Calculated properties

formula  space group  case  functional  remark  result
zinc-blende InP  F-43m  +1% biaxial strain in the (001) plane  Vashishta (force field)  -  energy relative to the unstrained cell 1.470 meV/atom; mean in-plane stress, positive in tension 0.924 GPa
orthorhombic SnGeO4  Cmmm, No. 65  +5.4% shear, axes [001] and [010]  rigid-ion Morse (force field)  -  energy relative to the unstrained cell 8.715 meV/atom; shear stress 4.894 GPa
monoclinic MgZnSiO4  C2/m, No. 12  -3% uniaxial deformation along [010]  DFT-r2SCAN  -  energy relative to the unstrained cell 3.626 meV/atom; uniaxial stress, positive in tension -3.882 GPa
trigonal MgZn3O4  P3m1, No. 156  +2% equibiaxial strain in (0001)  PET-OMat-S+D3(BJ) (machine-learned potential)  -  energy relative to the unstrained cell 5.835 meV/atom; mean in-plane stress, positive in tension 3.757 GPa
WSSe  -  2D sheet, uniaxial Δa/a0 = +1%, with a the shortest lattice vector  Stillinger-Weber (force field)  -  energy relative to the unstrained cell 1.122 meV/atom; uniaxial stress, positive in tension 1.199 N/m
zinc-blende InSb  F-43m  -1% uniaxial strain along [111]  PBE+D3  -  energy relative to the unstrained cell 0.659 meV/atom; uniaxial stress, positive in tension -0.623 GPa
rhombohedral CuInAl4S8  R3m, No. 160  -1.5% equibiaxial strain in (11-20)  SevenNet-0 (machine-learned potential)  -  energy relative to the unstrained cell 4.045 meV/atom; mean in-plane stress, positive in tension -2.327 GPa
KSrZrNbO6  P4/nmm  +2.25% biaxial strain in the (001) plane  PET-MAD-S 1.6 (machine-learned potential)  -  energy relative to the unstrained cell 15.50 meV/atom; mean in-plane stress, positive in tension 7.811 GPa
cubic LaAlO3  Pm-3m  -4.5% uniaxial strain along [111], other dimensions held  DFT (LDA)  -  energy relative to the unstrained cell 33.52 meV/atom; uniaxial stress, positive in tension -23.41 GPa
TiNiSi2  P4/mmm  +1.6% uniaxial strain along [001]  PET-MAD-S 1.6 (machine-learned potential)  -  energy relative to the unstrained cell 2.150 meV/atom; uniaxial stress, positive in tension 3.505 GPa
CuAu-ordered Ga2PAs  -  +1% uniaxial deformation along [001], cell otherwise fixed  PBE+D3(BJ)  -  energy relative to the unstrained cell 0.800 meV/atom; uniaxial stress, positive in tension 1.177 GPa
rhombohedral ScInO3  R3c, No. 161  -1% equibiaxial strain in (0001)  PET-OMAD-S (machine-learned potential)  -  energy relative to the unstrained cell 2.303 meV/atom; mean in-plane stress, positive in tension -3.053 GPa
FeNiB  Fmmm  -3% biaxial strain in the (010) plane  MACE-MPA-0 (machine-learned potential)  -  energy relative to the unstrained cell 23.11 meV/atom; mean in-plane stress, positive in tension -14.38 GPa
orthorhombic Ga3AlN2As2  Cmm2, No. 35  +2% equibiaxial strain in (001)  PBE+D3  -  energy relative to the unstrained cell 4.711 meV/atom; mean in-plane stress, positive in tension 2.634 GPa
MgCo2O4  Pmmn  -3.6% biaxial strain in the (100) plane  PET-OMAD-S (machine-learned potential)  -  energy relative to the unstrained cell 28.22 meV/atom; mean in-plane stress, positive in tension -13.76 GPa
PbSnP2  R3m  +4.5% biaxial strain in the (0001) plane, other dimensions held  PBE+D3(BJ)  doubtful  energy relative to the unstrained cell 29.76 meV/atom
tetragonal Ba2SnTiO6  P4/mmm, No. 123  +0.8% equibiaxial strain in (001)  DFT-PBE  -  energy relative to the unstrained cell 1.496 meV/atom; mean in-plane stress, positive in tension 2.250 GPa
InGaSSe  -  2D sheet, in-plane uniaxial ε = +1.2%, ⊥ shortest lattice translation  MACE-MPA-0 (machine-learned potential)  -  energy relative to the unstrained cell 0.756 meV/atom; uniaxial stress, positive in tension 0.611 N/m
MnP-type NiSi  -  +0.8% equibiaxial strain in (001)  MACE-MPA-0 (machine-learned potential)  -  energy relative to the unstrained cell 1.191 meV/atom; mean in-plane stress, positive in tension 1.948 GPa
tetragonal Pb2SnTiO6  P4mm, No. 99  +1% equibiaxial strain in (001)  MACE-MPA-0 (machine-learned potential)  -  energy relative to the unstrained cell 1.451 meV/atom; mean in-plane stress, positive in tension 1.734 GPa
HfTi3Si2Ge2  Pm  -2.4% uniaxial strain along [100]  PET-OMAD-S (machine-learned potential)  -  energy relative to the unstrained cell 7.058 meV/atom; uniaxial stress, positive in tension -6.111 GPa
triclinic Ti2SiGeN4O2  P1, No. 1  +1% equibiaxial strain in (001)  MACE-MPA-0 (machine-learned potential)  -  energy relative to the unstrained cell 1.104 meV/atom; mean in-plane stress, positive in tension 1.189 GPa
MnFePtNi  Pmmm  +1.2% biaxial strain in the (001) plane  PET-OMat-S (machine-learned potential)  -  energy relative to the unstrained cell 2.791 meV/atom; mean in-plane stress, positive in tension 2.644 GPa
Ba2ZrSnO6  P4/mmm  +3% biaxial strain in the (100) plane, other dimensions held  PET-OMAD-S (machine-learned potential)  -  energy relative to the unstrained cell 26.89 meV/atom; mean in-plane stress, positive in tension 9.206 GPa
Ni4GeSi3  R3  +1.5% biaxial strain in the (0001) plane  DFT-PBEsol  -  energy relative to the unstrained cell 4.114 meV/atom; mean in-plane stress, positive in tension 3.642 GPa
Mg2AsI  R3m  -1.5% biaxial strain in the (0001) plane  PET-OMAD-S (machine-learned potential)  -  energy relative to the unstrained cell 3.825 meV/atom; mean in-plane stress, positive in tension -1.273 GPa
Ga2Al2SbAs3  R3m  +3% biaxial strain in the (11-20) plane  DFT-PBEsol  -  energy relative to the unstrained cell 17.57 meV/atom; mean in-plane stress, positive in tension 3.742 GPa
Ba3Ti2SnO9  Pmm2  -0.8% uniaxial strain along [100]  rigid-ion Morse (force field)  doubtful  energy relative to the unstrained cell 0.451 meV/atom; uniaxial stress, positive in tension -1.359 GPa
orthorhombic TiVP2  Imm2, No. 44  +1.6% equibiaxial strain in (010)  DFT (LDA)  -  energy relative to the unstrained cell 4.980 meV/atom; mean in-plane stress, positive in tension 3.598 GPa
cubic MnNi3  Pm-3m, No. 221  (110) in-plane biaxial strain of +1.6%, no out-of-plane cell relaxation  MACE-MPA-0 (machine-learned potential)  -  energy relative to the unstrained cell 8.043 meV/atom; mean in-plane stress, positive in tension 6.726 GPa
hexagonal BN  -  +2% equibiaxial strain in (0001)  DFT (LDA)  -  energy relative to the unstrained cell 23.35 meV/atom; mean in-plane stress, positive in tension 20.61 GPa
cubic Mg4VN4  P-43m, No. 215  +1.2% equibiaxial strain in (001)  MACE-MPA-0 (machine-learned potential)  -  energy relative to the unstrained cell 3.022 meV/atom; mean in-plane stress, positive in tension 3.229 GPa